Simulation summary

With r2SCAN meta-GGA, we obtain for NaPaF₆ in P4₂/m, No. 84 a calculated smallest valence-to-conduction band separation at the same k-point of 4.67 eV.
With r2SCAN meta-GGA, we obtain for ZrMnAs in P6̄2m, No. 189 a minimum site-exchange energy of two unlike atoms of 1.75 eV.
With r2SCAN meta-GGA, we obtain for La₂CuGaSi in Imm2, No. 44 (remark: the magnetic order is undecided) a net magnetization of 0.17 μ_B/atom.
With DFT (PBE), we obtain for Pa3Te in Pm-3m a net magnetization of 0.00 μ_B/atom.
Experiment gives Be2SiO4 (trigonal, R-3) a formation enthalpy of -2146 kJ/mol, or -3.1774 eV/atom (298 K). With r2SCAN meta-GGA, we obtain for beryllium silicate in P2₁/c, No. 14 a formation energy from the elements of -2.97 eV atom⁻¹.
With r²SCAN+rVV10, we obtain for the (100) surface of SnCl4 in P21/c a surface energy of 0.11 J m-2.
Calculations on strontium fluoroiodide in Pnma, No. 62 with r2SCAN meta-GGA yield an average volume per atom of 28.2 Å³ per atom.
Experimentally, FeSi (P213) has a formation enthalpy of -19 kcal/mol, or -0.412 eV/atom (298 K). With DFT (PBE), we obtain for FeSi in Pm-3m a formation energy from the elements of -0.48 eV atom⁻¹.